Computed values

Compound & Symmetry & System & Method & Remark & λ_ep (r2SCAN, with any SOC correction) \\
\hline
V2Nb & Fd-3m & spin-orbit: if heavy & linear response in r2SCAN & - & 1.19 \\
Ba4As3 & I-43d & spin-orbit: if heavy & linear response in r2SCAN & relaxed again to a volume 9% larger than its try's & 0.47 \\